DFT results

* Bi2Te3 (space group R-3m), sheet, 3 layers: PBE+D3 electron affinity 4.34 eV; vs lab value: Bi2Te3 (R-3m): electron affinity = 5.2 eV
* SiO2 (silica) (space group #82), (110) face, 6.3-Å-thick slab: GGA-PBEsol electron affinity 4.74 eV; vs lab value: SiO2 (amorphous): electron affinity = 0.9 eV (298 K)
* AlGaNP (11-20) (space group #156), 6.9-Å-thick slab: RPBE electron affinity 3.54 eV
* ordered Sn0.25Si0.75 (100) (space group #12), H-terminated 9.9 Å slab: HSE06@PBE electron affinity 3.44 eV
* PbSe (lead selenide) (space group #63), freestanding sheet, 4-layer-thick film: PBE0@PBE electron affinity 3.15 eV; vs lab value: PbSe (Fm-3m): electron affinity = 4.2 eV
* 2H epsilon-gallium selenide, freestanding sheet, 1-layer-thick film: PBE+D3(BJ) electron affinity 3.80 eV; vs lab value: GaSe (phase not stated): electron affinity = 3.35 eV
* ordered Si0.25Ge0.75 (11-20) (space group #160), H-terminated 8.0 Å slab: HSE06@PBE electron affinity 3.16 eV
* GaInPAs (010) (space group #8), 8.1-Å-thick slab: GGA-PBEsol electron affinity 4.04 eV
* tin hydride Sn2H, freestanding sheet: GGA-PBE electron affinity 4.26 eV
* zinc-blende cadmium sulfide (110), 6.2-Å-thick slab: WC electron affinity 4.12 eV; vs lab value: CdS (P63mc): electron affinity = 4.5 eV
* ordered In0.5Ga0.5Te (space group #186), freestanding sheet, 1-layer-thick film: HSE03 (remark: doubtful) electron affinity 3.69 eV
* Al3NP2 (11-20) (space group #156), 5.4-Å-thick slab: GGA-PBEsol electron affinity 4.68 eV
* GeSiP2 (space group Cm), sheet, 2 layers: r²SCAN+D3(BJ)-ATM (remark: doubtful) electron affinity 4.12 eV
* W3S4Se2 (space group Cm), sheet, 2 layers: DFT-LDA (remark: doubtful) electron affinity 3.73 eV
* BiSbSeTe2 (space group #160), freestanding sheet, 3-layer-thick film: PBE+D3 (remark: doubtful) electron affinity 4.63 eV
* zinc-blende gallium phosphide (110) (space group #216), 21.1-Å-thick slab: HSE electron affinity 4.06 eV; vs lab value: electron affinity = 3.45 eV (single crystal, (110) face, cleaved surface, approximate preliminary value, photoemission)
* t-hafnium oxide (100), 5.4-Å-thick slab: rev-vdW-DF2 electron affinity 2.30 eV; vs lab value: HfO2 (phase not stated): electron affinity = 2.5 eV
* α-cadmium sulfate (100), 13.0-Å-thick slab: PBE+D3 electron affinity 4.59 eV
* B2NP (space group R3m), (11-20) surface, 8.7 Å film: GGA-PBE electron affinity 4.50 eV
* wurtzite SiGe (space group P63mc), (10-10) surface, 16.9 Å film, hydrogen-capped: AM05 electron affinity 3.44 eV
* ordered In0.75Ga0.25Se (space group #8), freestanding sheet, 2-layer-thick film: PBE+D3(BJ) (remark: doubtful) electron affinity 4.46 eV
* Mg2SO (110) (space group #123), 19.4-Å-thick slab: GGA-PBE electron affinity 2.50 eV
* β-silicon nitride (0001) (space group #176), 7.3-Å-thick slab: HSE06@PBE electron affinity 3.48 eV; vs lab value: Si3N4 (amorphous): electron affinity = 2.1 eV
* ordered AlP0.75As0.25 (11-20) (space group #160), 9.8-Å-thick slab: DFT-LDA electron affinity 4.85 eV